Simulation summary

Q: What does r²SCAN give for monoclinic In2Al3GaAs4P2 (Cm) (remark: without LO-TO splitting)?
A: The highest-frequency Γ mode without LO–TO splitting is 383 cm⁻¹.